Compound	System	Theory	Remark	Result
amorphous In-Zn oxide (In:Zn = 5:1)	O atom (bonded to 3 In and 1 Zn; 3.33 Å from the defect) at an O vacancy holding two H (charge 0; as two H on metals; the missing O was bonded to 3 In; nearest metals In at 1.8 Å, In at 2.2 Å, In at 2.3 Å, In at 3.1 Å and In at 3.3 Å)	LAK on r²SCAN geometries	such values missed their lab check; a learned potential made the glass; includes a lasting rearrangement of the glass	¹⁷O quadrupole coupling constant (C_Q) 2.10 MHz
amorphous In-Ga-Zn-O (In:Ga:Zn = 2:1:3)	O atom (neighbours Zn at 1.94 Å (which has 4 O), Ga at 1.96 Å (5 O), Zn at 2.03 Å (4 O), Zn at 2.06 Å (5 O); 3.04 Å from the defect) at an O vacancy holding one H (charge +1; as H on metal; the missing O was bonded to 1 In and 2 Zn; nearest metals Zn at 1.8 Å, In at 2.0 Å, Zn at 2.6 Å, Zn at 3.4 Å and Zn at 3.4 Å)	r²SCAN	such values missed their lab check; a learned potential made the glass	¹⁷O quadrupole coupling constant (C_Q) -2.68 MHz; quadrupole asymmetry parameter η 0.56
amorphous gallium zinc oxide with an atomic Ga:Zn ratio of 1:1	O atom (bonded to 2 Ga at 1.82 to 1.83 Å), defect-free, quenched sample 8	r²SCAN	such values missed their lab check; a learned potential made the glass; the sign means little, as η is near 1	¹⁷O quadrupole coupling constant (C_Q) -4.85 MHz; quadrupole asymmetry parameter η 0.95
amorphous In-Ga-Zn-O (In:Ga:Zn = 10:1:1)	O atom (bonded to 2 In and 1 Ga; 3.38 Å from the defect) at interstitial H (charge -1; as H on metal; nearest metals In at 1.8 Å, In at 2.8 Å, Zn at 2.9 Å, Ga at 3.2 Å and In at 3.2 Å)	LAK on r²SCAN geometries	such values missed their lab check; a learned potential made the glass; usually not the lowest form at this charge; includes a lasting rearrangement of the glass	¹⁷O quadrupole coupling constant (C_Q) 4.65 MHz